First-principles data

Q: What does r2SCAN give for AuHfZn (space group P6_3/mmc)?
A: The nearest neighbours (Hf–Au) is 2.70 Å and the nearest neighbours (Zn–Zn) is 2.83 Å.

Task: estimate the r2SCAN result for FeH8PuZn2 (space group P-3m1).
Answer: nearest neighbours (Fe–H) 1.56 Å, nearest neighbours (Zn–H) 1.80 Å and nearest neighbours (Pu–H) 2.43 Å